Calculated properties

Calculations on Cs2SnAs2 (space group Ibam) with SCAN (remark: doubtful: it includes the strain energy of another functional's geometry) yield an energy of formation of -0.55 eV per atom.
Calculations on cubic SrCd<sub>3</sub>O<sub>4</sub> (space group Pm-3m, #221) with r2SCAN+rVV10 yield an energy of formation of -1.70 eV per atom.